We ran optB88-vdW on the (100) surface plane of Al3GaInP5 in Imm2, No. 44 (thickness t = 7.8 Å) (remark: doubtful: it includes the strain energy of another functional's geometry) and found that its surface energy is 1.0 J/m².
When the (010) surface plane of AlGeSc in Cmcm, No. 63 (thickness t = 19.6 Å) is calculated with r²SCAN, the density of states within about 0.2 eV of the Fermi level is 0.308 states/eV per atom.
When the (110) surface plane of Ba9Ga4 in I4/m, No. 87 (thickness t = 9.4 Å) is calculated with HISS, the calculated band gap is 0.0 eV.
When PPd8Si2 in C2/m, No. 12 is calculated with r²SCAN, the formation energy is -0.6 eV per atom.
We ran r2SCAN+D3(BJ) on Al substituting for Se (site 2 of 2) in γ-gallium(II) selenide in R3m, No. 160 (on 1 of 14 sublattice sites) and found that its lattice constant a is 3.809 Å, its lattice constant c is 23.26 Å, its mean distance from the doped site to its 3 nearest neighbours is 2.449 Å and its change in volume per atom is -0.454 %.
We ran r²SCAN on Mn substituting for Fe in Co7Fe in Fm-3m, No. 225 (on 1 of 4 sublattice sites) and found that its density of states within about 0.4 eV of the Fermi level is 0.658 states/eV per atom, its spin polarisation near the Fermi level is -61.06 % and its largest spin moment on one atom is 3.422 μB.
We ran r²SCAN on the (11-20) surface plane of AuBa2P in R3m, No. 160 (thickness t = 9.1 Å) and found that its calculated band gap is 0.8 eV.
When the (001) surface plane of SiTa in P213, No. 198 (thickness t = 10.0 Å) is calculated with GGA-PBEsol, the work function is 4.2 eV.
We ran OFR2 on a neutral vacant N site (site 2 of 3) in AsIn6N5 in Cm, No. 8 (36-atom host supercell, chemical potentials taken from the elemental phases) (remark: doubtful: it includes the strain energy of another functional's geometry) and found that its formation energy is 1.3 eV.
When the (11-20) surface plane of AuSiY in P-6m2, No. 187 (thickness t = 10.7 Å) is calculated with MS1, the work function is 4.1 eV.
When In substituting for Pb in PbCd2Te3 in Pmn21 (1 in 4) is calculated with optB88-vdW, the calculated widest gap near the Fermi level is 0.490 eV and the calculated gap between filled and empty levels is 0.000 eV.
When the (110) surface plane of Cl6CsV in F-43m, No. 216 (thickness t = 10.6 Å) is calculated with SevenNet-l3i5 (machine-learned potential), the surface energy is 0.0 J/m².